With r²SCAN with HSE06 band edges, we obtain for V_Zn in ZnAs₂ (space group P4₃2₁2) (remark: further charges may be stable) an unpaired electron number in the q = -1 state of 1 and an unpaired electron number in the q = -2 state of 0.00. With r²SCAN, we obtain for F on O's site next to Sr on Hf's site in HfO2 (space group Pca21) (remark: the host may rearrange around F_O–Sr_Hf(+1)) a metastable (+/0) CTL above the VBM of 0.21 eV. Calculations on the (101̄2) NiMgBaF₆ surface (space group P3̄1c) (top layer 4 F, then MgNi) with r²SCAN+U yield a local moment on the nickel atoms nearest the surface of 1.71 μ_B. Calculations on the C_N–Oᵢ pair in β-Si₃N₄ (space group P6₃/m) with HSE (remark: the host may rearrange around C_N–O_i(-3); the host may rearrange around O_i(-2)) yield an association energy (EF at the CBM, energy released on pairing) of -0.78 eV.